Computed values

Task: estimate the r2SCAN + dilute-defect thermodynamics result for an added Zr atom in Zr4Al3 (space group P6/mmm) (having taken the site of one Al, which it pushed off) (remark: not checked against measurements).
Answer: effective formation energy at low temperature (stoichiometric crystal) 5.03 eV